tungsten telluride, Mo_W in a sheet, 1 in 12 / DFT-LDA / ionization potential 4.99 eV